We ran optB88-vdW//rev-vdW-DF2 on NH2 adsorbed on Mo(110) precovered with 1.1 C6H6 per nm² (1.75 nm² cell) (remark: the same calculation in rev-vdW-DF2 missed its lab check on clean surfaces; the clean surface's cell may differ in width) and found that its change in adsorption energy from the clean surface (positive if weaker) is 0.07 eV.
We ran optB88-vdW//rev-vdW-DF2 on Ru(CO)₄ adsorbed on Ru(0001) already carrying 9.8 H adatoms per square nanometre (1.02 nm² cell) (remark: the same calculation in rev-vdW-DF2 missed its lab check on clean surfaces; it may split as it lands; an adsorbed state may be short-lived) and found that its change in adsorption energy from the clean surface (positive if weaker) is 0.57 eV.